Within r2SCAN with semicore states, an O atom (bonded to 1 In, 1 Ga and 2 Zn at 1.86 to 2.34 Å) in a-InGaZnO$_4$ (low density, 5.53 g/cc) (pristine, quenched model 7) (remark: such values missed their lab check; a learned potential made the glass) is found to have an electric quadrupole coupling constant C_Q of the O-17 nucleus of 1.15 MHz.
GaMe2Cl adsorbed on α-cristobalite SiO2(101) with 4.9 single silanols per nm² (coverage 0.61 per nm², intact) was studied in r2SCAN+rVV10, where its minimum Ga-O distance between adsorbate Ga and surface O equals 2.13 angstrom, its minimum H-bond length, surface O-H···Cl (H···acceptor distance) equals 2.21 angstrom and its maximum adsorption-induced Ga–Cl bond length change equals 0.110 angstrom.